Within r²SCAN ΔSCF on HSE06 geometries, a Si atom (bonded to 4 O at 1.59 to 1.65 Å; 3.3 Å from the defect's centre; 2.0 Å into the amorphous SiO2 from the interface) at a Si dangling bond (backed by three C) (charge 0; spin moment 1 μB; 0.4 Å into the 4H-SiC from the interface) in a stack of SiO₂ film on (1-100)-oriented 4H-SiC (remark: atoms' shifts narrowly missed their lab check; one small model of the interface; the mean of any spin-split line; the frozen core made Si's shifts 12% too large in test molecules) is found to have a Si 2p chemical shift relative to the same atom in the absence of the defect of -0.02 eV.
A Si atom (bonded to 3 O at 1.62 to 1.68 Å and 1 Si at 2.60 Å; 1.4 Å from the defect's centre; 3.2 Å into the amorphous SiO2 from the interface) at an O vacancy (charge 0; 3.4 Å into the amorphous SiO2 from the interface) in a stack of m-HfO₂(001)/a-SiO₂ heterostructure was studied in PBEsol ΔSCF on HSE06 geometries (remark: atoms' shifts narrowly missed their lab check; one small model of the interface; the frozen core made Si's shifts 12% too large in test molecules), where its Si 2p XPS peak shift toward higher binding energy from the average position inside the amorphous SiO₂ before the defect is introduced equals -0.37 eV, its initial-state term of the Si 2p XPS chemical shift, measured from the mean peak position within the amorphous SiO₂ layer of the model without the defect equals 0.35 eV and its core-hole screening part of the silicon 2p XPS peak shift from the mean position inside the defect-free amorphous SiO₂ layer equals -0.72 eV.
A Si atom (bonded to 1 H at 1.65 Å, 2 Si at 2.33 Å and 2 Ge at 2.37 to 2.57 Å; bonded to the added H; 1.0 Å into the Si from the interface) at interstitial H (charge -1; 1.9 Å into the Si from the interface) in a stack of pseudomorphic Ge on Si(001) was studied in r²SCAN ΔSCF on HSE06 geometries (remark: atoms' shifts narrowly missed their lab check; one small model of the interface; the frozen core made Si's shifts 12% too large in test molecules), where its ΔBE(Si 2p) vs. the interior mean of defect-free Si equals -0.39 eV.
Within r²SCAN ΔSCF on HSE06 geometries, a Si atom (bonded to 1 P at 2.34 Å, 2 Si at 2.35 to 2.36 Å and 1 Ge at 2.45 Å; bonded to the added P; 0.8 Å into the Si0.75Ge0.25 from the interface) at a Si dangling bond (backed by two O and one Si) with P in place of the Si (charge 0; 1.5 Å into the amorphous SiO2 from the interface) in a stack of SiO₂ on Si₀.₇₅Ge₀.₂₅(110) biaxially strained to the Si lattice constant (remark: atoms' shifts narrowly missed their lab check; one small model of the interface; the frozen core made Si's shifts 12% too large in test molecules) is found to have a Si 2p chemical shift relative to the same atom in the absence of the defect of 0.08 eV.
A Si atom (bonded to 3 Si at 2.36 Å and 1 Ge at 2.40 Å; 4.1 Å from the defect's centre; 7.6 Å into the Si0.75Ge0.25 from the interface) at interstitial H (charge +1; 8.2 Å into the Si0.75Ge0.25 from the interface) in a stack of pseudomorphic Si/Si₀.₇₅Ge₀.₂₅(001) was studied in HSE06 ΔSCF (remark: atoms' shifts narrowly missed their lab check; one small model of the interface; the frozen core made Si's shifts 12% too large in test molecules), where its Si 2p chemical shift relative to the same atom in the absence of the defect equals 0.29 eV.
Within HSE06 ΔSCF, a Si atom (bonded to 1 O at 1.67 Å, 2 Si at 2.36 to 2.37 Å and 1 Hf at 2.79 Å; 1.3 Å from the defect's centre; 0.4 Å into the Si from the interface) at an O vacancy (charge 0; 0.4 Å into the amorphous HfSiO4 from the interface) in a stack of (001)Si/HfSiO₄ structure (remark: atoms' shifts narrowly missed their lab check; one small model of the interface; the frozen core made Si's shifts 12% too large in test molecules) is found to have a ΔBE(Si 2p) vs. the interior mean of defect-free Si of 0.28 eV.
The (Si_Al + Y_Al) complex in AlN (charge -1, atom: Si with 4 N at 1.80 to 2.26 Å and 1 Al at 2.57 Å, part of the defect) was studied in r²SCAN ΔSCF (remark: such values missed their lab check; the frozen core may make Si's shifts 10 to 20% too large), where its Si 2p core-level binding energy shift relative to substitutional Si on the Al site in charge state +1 equals -2.71 eV, its initial-state Si 2p binding-energy shift with respect to the Si_Al defect with charge +1 equals -2.21 eV and its core-hole screening contribution to the Si 2p binding-energy shift with respect to substitutional Si_Al with charge +1 equals -0.50 eV.
Within HSE06 ΔSCF, a Si atom (bonded to 3 O at 1.63 to 1.65 Å and 1 Si at 2.41 Å; 1.5 Å from the defect's centre; 1.3 Å into the amorphous SiO2 from the interface) at an O vacancy (charge 0; 2.7 Å into the amorphous SiO2 from the interface) in a stack of SiO₂ on Si₀.₅Ge₀.₅(001) biaxially strained to the Si lattice constant (remark: atoms' shifts narrowly missed their lab check; one small model of the interface; the alloy is an ordered stand-in; the frozen core made Si's shifts 12% too large in test molecules; includes this model's interface dipole) is found to have a Si 2p XPS chemical shift relative to the average binding energy inside defect-free Si₀.₅Ge₀.₅ of 3.12 eV.
A Si atom (bonded to 4 N at 1.71 to 1.78 Å; 3.4 Å from the defect's centre; 3.2 Å into the amorphous Si3N4 from the interface at the N face (000-1) of Al0.25Ga0.75N) at an N vacancy (charge +3; 4.0 Å into the amorphous Si3N4 from the interface at the N face (000-1) of Al0.25Ga0.75N) in a stack of Si3N4 on the polar faces of Al0.25Ga0.75N was studied in r²SCAN ΔSCF on HSE06 geometries (remark: atoms' shifts narrowly missed their lab check; one small model of the interface; the frozen core made Si's shifts 12% too large in test molecules), where its Si 2p chemical shift relative to the same atom in the absence of the defect equals 1.69 eV.
Within r²SCAN ΔSCF on HSE06 geometries, a Si atom (bonded to 3 O at 1.62 to 1.64 Å and 1 Si at 2.45 Å; 1.3 Å from the defect's centre; 6.1 Å into the amorphous SiO2 from the other interface) at an O vacancy (charge 0; 5.6 Å into the amorphous SiO2 from the interface) in a stack of (111)Si/SiO₂ structure (remark: atoms' shifts narrowly missed their lab check; one small model of the interface; the frozen core made Si's shifts 12% too large in test molecules; includes this model's interface dipole) is found to have a ΔBE(Si 2p) vs. the interior mean of defect-free Si of 3.05 eV.
Within HSE06 ΔSCF, a Si atom (bonded to 2 O at 1.65 to 1.74 Å, 1 Hf at 2.60 Å and 1 Zr at 2.76 Å; 1.0 Å from the defect's centre; 0.1 Å into the amorphous SiO2 from the interface) at an O vacancy (charge -2; 0.4 Å into the orthorhombic Hf0.5Zr0.5O2 from the interface) in a stack of orthorhombic Hf₀.₅Zr₀.₅O₂(100)/amorphous SiO₂ stack (remark: atoms' shifts narrowly missed their lab check; one small model of the interface; the alloy is an ordered stand-in; the frozen core made Si's shifts 12% too large in test molecules) is found to have a Si 2p chemical shift relative to the same atom in the absence of the defect of -4.15 eV.
Within HSE06 ΔSCF on r²SCAN geometries, the (Cl_C + Mg_Si) complex in 4H-SiC in P6₃mc, No. 186 (4H polytype, charge -1, on the C site with 4 Si at 1.88 to 1.90 Å and the Si site with 4 C at 1.88 to 1.89 Å, atom: Si with 3 C at 1.85 Å and 3 Si at 2.46 to 2.48 Å, 2.6 Å from the defect) (remark: such values missed their lab check; the frozen core may make Si's shifts 10 to 20% too large) is found to have a Si 2p XPS chemical shift vs. the equivalent site in the defect-free crystal of -1.49 eV and a Si 2p binding energy minus its site-averaged value in the defect-free lattice of -1.51 eV.
Within PBEsol ΔSCF on HSE06 geometries, a Si atom (bonded to 3 O at 1.59 to 1.90 Å and 1 Si at 2.35 Å; bonded to the added O; at the Si0.75Ge0.25/SiO2 interface at the channel's upper face) at a Si dangling bond (backed by one Ge, one O and one Si) with added O (charge +1; 0.2 Å into the Si0.75Ge0.25 from the Si0.75Ge0.25/SiO2 interface at the channel's upper face) in a stack of HfO₂/SiO₂ bilayer on (001)-oriented Si₀.₇₅Ge₀.₂₅ epitaxially strained to the Si lattice (remark: atoms' shifts narrowly missed their lab check; one small model of the interface; the alloy is an ordered stand-in; the defect has rebonded away from its first site; the frozen core made Si's shifts 12% too large in test molecules) is found to have a Si 2p XPS chemical shift relative to the average binding energy inside defect-free Si₀.₇₅Ge₀.₂₅ of 2.58 eV, a ΔE_init(Si 2p) relative to the mean binding energy inside defect-free Si₀.₇₅Ge₀.₂₅ of 1.83 eV and a ΔEB(Si 2p), final-state component, referred to the average line inside the Si₀.₇₅Ge₀.₂₅ in the defect-free structure of 0.75 eV.
The (Si_Ga + Zn_Ga) complex in CuAu-I ordered In₀.₅Ga₀.₅As (In and Ga in alternate (001) planes (the real alloy is mostly random), charge 0, atom: Si with 4 As at 2.37 to 2.41 Å, part of the defect) was studied in PBEsol ΔSCF on r²SCAN geometries (remark: such values missed their lab check; one k-point can split like atoms by about 0.3 eV; the frozen core may make Si's shifts 10 to 20% too large), where its Si 2p core-level binding energy shift relative to substitutional Si on the Ga site in charge state +1 equals -0.25 eV.
N on O's site next to Si on Y's site in cubic Y2O3 in Ia-3 (charge 0, on the Y site with 6 O at 2.25 to 2.33 Å, atom: Si with 3 O at 1.72 to 1.73 Å and 1 N at 1.74 Å, part of the defect) was studied in HSE06 ΔSCF on r²SCAN geometries (remark: such values missed their lab check; the frozen core may make Si's shifts 10 to 20% too large), where its Si 2p core-level binding energy shift relative to substitutional Si on the Y site in charge state +1 equals -0.99 eV.
Within HSE06 ΔSCF, a Si atom (bonded to 3 O at 1.58 to 1.60 Å and 1 F at 1.68 Å; bonded to the added F; 2.0 Å into the amorphous SiO2 from the interface at the Ga face (0001) of GaN) at an O vacancy with added F (charge +1; 1.0 Å into the amorphous SiO2 from the interface at the Ga face (0001) of GaN) in a stack of SiO₂/GaN (polar faces) (remark: atoms' shifts narrowly missed their lab check; one small model of the interface; the frozen core made Si's shifts 12% too large in test molecules) is found to have a Si 2p chemical shift relative to the same atom in the absence of the defect of 1.42 eV.
Within PBEsol ΔSCF on r²SCAN geometries, Ti on Si's site next to a vacancy of N in beta-Si3N4 in P63/m (charge +3, on the N site with 3 Si at 1.73 Å, atom: Si with 3 N at 1.66 Å, 2.4 Å from the defect) (remark: such values missed their lab check; the frozen core may make Si's shifts 10 to 20% too large) is found to have a Si 2p BE shift vs. pristine crystal of 2.00 eV.
A Si atom (bonded to 1 F at 1.57 Å and 3 O at 1.61 to 1.64 Å; bonded to the added F; 5.8 Å into the amorphous SiO2 from the other interface) at an O vacancy with added 2 F (charge 0; 5.3 Å into the amorphous SiO2 from the interface) in a stack of a-SiO₂ on a-InGaZnO₄ (model 2) was studied in HSE06 ΔSCF (remark: atoms' shifts narrowly missed their lab check; one small model of the interface; the frozen core made Si's shifts 12% too large in test molecules), where its Si 2p XPS peak shift toward higher binding energy from the average position inside the amorphous SiO₂ before the defect is introduced equals 0.39 eV.
A Si atom (bonded to 1 H at 1.67 Å and 4 Si at 2.34 to 2.47 Å; bonded to the added H; 6.5 Å into the Si from the interface) at interstitial H (charge -1; 7.4 Å into the Si from the interface) in a stack of (001)Si/Si₄O₅N₂ structure was studied in HSE06 ΔSCF (remark: atoms' shifts narrowly missed their lab check; one small model of the interface; the frozen core made Si's shifts 12% too large in test molecules), where its Si 2p chemical shift relative to the same atom in the absence of the defect equals -0.47 eV.
The (Ge_Zr + Si_Zr) complex in monoclinic ZrO₂ (charge -2, atom: Si with 4 O at 1.62 to 1.69 Å, part of the defect) was studied in r²SCAN ΔSCF (remark: such values missed their lab check; the frozen core may make Si's shifts 10 to 20% too large), where its Si 2p core-level binding energy shift relative to substitutional Si on the Zr site in charge state 0 equals -0.76 eV, its initial-state Si 2p binding-energy shift with respect to the Si_Zr defect with charge 0 equals -0.74 eV and its core-hole screening contribution to the Si 2p binding-energy shift with respect to substitutional Si_Zr with charge 0 equals -0.02 eV.
A Si atom (bonded to 1 O at 1.66 Å, 1 N at 1.73 Å and 2 Si at 2.33 to 2.37 Å; bonded to the added N; 0.6 Å into the Si from the interface) at a Si dangling bond (backed by two Si and one O) with added NH2 (charge 0; 0.4 Å into the amorphous HfO2 from the interface) in a stack of HfO2 on Si(001) was studied in PBEsol ΔSCF on HSE06 geometries (remark: atoms' shifts narrowly missed their lab check; one small model of the interface; the frozen core made Si's shifts 12% too large in test molecules), where its ΔBE(Si 2p) vs. the interior mean of defect-free Si equals 1.24 eV, its initial-state part of ΔEB(Si 2p) w.r.t. the mean EB of interior sites in the Si with the defect absent equals 0.67 eV and its final-state contribution to the Si 2p core-level shift relative to the mean line inside defect-free Si equals 0.57 eV.
A Si atom (bonded to 1 N at 1.63 Å, 1 H at 1.83 Å and 2 Si at 2.41 to 2.48 Å; bonded to the added H; 0.6 Å into the Si from the interface) at interstitial H (charge +1; 2.2 Å into the Si from the interface) in a stack of (001)Si/Si₃N₄ structure was studied in r²SCAN ΔSCF on HSE06 geometries (remark: atoms' shifts narrowly missed their lab check; one small model of the interface; the frozen core made Si's shifts 12% too large in test molecules), where its ΔBE(Si 2p) vs. the interior mean of defect-free Si equals 1.34 eV.
Within HSE06 ΔSCF, a Si atom (bonded to 4 N at 1.71 to 1.84 Å; 3.1 Å from the defect's centre; 6.9 Å into the amorphous Si3N4 from the other interface) at an N vacancy (charge -2; spin moment 1 μB; 4.6 Å into the amorphous Si3N4 from the interface) in a stack of SiO₂ over Si₃N₄ (remark: atoms' shifts narrowly missed their lab check; one small model of the interface; the mean of any spin-split line; atoms move off their sites; the frozen core made Si's shifts 12% too large in test molecules) is found to have a Si 2p chemical shift relative to the same atom in the absence of the defect of -1.32 eV.